First-principles data

LuSnSe (P4/nmm); rev-vdW-DF2; net moment 0.00 μB/atom
Cu₂ZnGaSi₂P₃S₃ (P3₁); r2SCAN+rVV10; net moment 0.00 μB/atom
MnGe2O5 (Pnma); HSE06; net moment 0.00 μB/atom
Y₂H₃F (Pn-3m); r2SCAN; net moment 0.00 μB/atom
Ca₃Mg(CO₃)₄ (P2₁); r2SCAN; net moment 0.00 μB/atom
Cu₂ZnBSe₃Br (Pmn2₁); HSE06; net moment 0.00 μB/atom
CrGe2 (I4/mmm); r2SCAN; net moment 0.00 μB/atom
ordered CdSnAs₀.₅P₁.₅ (C2); r2SCAN+rVV10; net moment 0.00 μB/atom
BiMg₂Sc₃S₈ (R-3m); r2SCAN; net moment 0.00 μB/atom
NaPd3TlPb4 (P6/mmm); r2SCAN; net moment 0.00 μB/atom
NbTeI (R3m); r2SCAN+rVV10; net moment 0.00 μB/atom
MgCuBe₄ (F-43m); PBEsol; net moment 0.00 μB/atom
CaLaH₅ (P4/mmm); PBEsol; net moment 0.00 μB/atom
Ti₄Pt₄AlGe₃ (P-43m); r2SCAN; net moment 0.07 μB/atom
OsVO₄ (Cmmm); r2SCAN+U; net moment 0.00 μB/atom
Pd6ThO8 (Fm-3m); SCAN; net moment 0.00 μB/atom
HfZr2GeO8 (I-42m); r2SCAN; net moment 0.00 μB/atom
LiGaTiGeO6 (R3); PBEsol; net moment 0.00 μB/atom
magnesium tin nitride (MgSnN₂) (Pmc2₁); r2SCAN+rVV10; net moment 0.00 μB/atom
In₃GeO₆ (Cmc2₁); r2SCAN; net moment 0.00 μB/atom
Ti₉Sn₄O₂₆ (I4₁/amd); B3LYP; net moment 0.00 μB/atom
Ba₄Ru₃O₁₅ (Cmc2₁); r2SCAN (remark: the magnetic order is undecided); net moment 0.00 μB/atom
PrNdTe₂ (P6₃mc); r2SCAN+rVV10 (remark: 4f moments left out); net moment 0.00 μB/atom
Al₃BC (Pnma); r2SCAN; net moment 0.00 μB/atom
PbHfGeO₅ (P-1); r2SCAN; net moment 0.00 μB/atom
Pb₃Ce₄Zr₃O₂₀ (Pmm2); HSE06; net moment 0.00 μB/atom
wolframite-type zinc tungstate; r2SCAN; net moment 0.00 μB/atom
ScMo2C3 (P63/mmc); r2SCAN; net moment 0.00 μB/atom
CdTe (Pm-3n); r2SCAN+rVV10; net moment 0.00 μB/atom
KHgSb (P6₃/mmc); r2SCAN+rVV10; net moment 0.00 μB/atom
NbMoCN (Pmm2); PBEsol; net moment 0.00 μB/atom
cubic boron arsenide (F-43m); r2SCAN; net moment 0.00 μB/atom